Sc2Al3InN6 [Cm]
functional: PBEsol
remark: doubtful: it includes the strain energy of another functional's geometry
energy of mixing from Sc5InN6 and Al5InN6 in the C2/m structure: 82.67 meV/atom

ScAl4InN6 [C2/m]
functional: r2SCAN
remark: doubtful
energy of mixing from Sc5InN6 and Al5InN6 in the C2/m structure: 36.49 meV/atom

Sc3Al2InN6 [Cm]
functional: SCAN
remark: doubtful: it includes the strain energy of another functional's geometry
energy of mixing from Sc5InN6 and Al5InN6 in the C2/m structure: 66.17 meV/atom